Q: What does optB88-vdW give for a slab cut parallel to the (110) plane of BaGa2Al4 intermetallic (about 9 Å thick (on the ordered crystal's own axes), with In for the outermost Ga)?
A: The workfunction is 4.11 eV.

Q: What does DFT-PBEsol give for the (10-10) face of TiPdAl intermetallic [P63/mmc] (15.4 Å film)?
A: The workfunction is 4.92 eV.

Q: What does DFT-PBEsol give for the (10-10) face of calcium zinc aluminum germanide (Ca3ZnAl3Ge2) [P-62m] (18.1 Å film)?
A: The workfunction is 2.92 eV.

Task: estimate the DFT-PBEsol result for a slab cut parallel to the (100) plane of Ni2AuGa intermetallic (about 9 Å thick (on the ordered crystal's own axes), with Co for the outermost Ni).
Answer: workfunction 4.43 eV

Q: What does HISS give for the (100) face of NiAgCu2 intermetallic [I4/mmm] (9.3 Å film)?
A: The workfunction is 4.49 eV.

Task: estimate the MVS result for the (110) face of AuAl intermetallic [I4/mcm] (12.3 Å film).
Answer: workfunction 4.13 eV

Task: estimate the hybrid DFT (HSE06) result for a (100) film of Ta3W2Mo (about 8 Å thick (on the ordered crystal's own axes), with Ru for the outermost W).
Answer: workfunction 4.04 eV

Q: What does DFT-PBEsol give for the (10-10) face of SrIn5 intermetallic [P6/mmm] (4.5 Å film) (remark: doubtful)?
A: The workfunction is 4.09 eV.